Calculated properties

| formula | symmetry | theory | result | experimental value |
|---|---|---|---|---|
| NaCl-type CaTe | - | HSE06 | calculated least direct gap 3.53 eV; density 4.29 g/cm³; energy above competing phases -953 meV/atom | density = 4.33 g/cm³ (B1) |
| BaZr(BO3)2 | R-3 | PBE | calculated least direct gap 4.33 eV | - |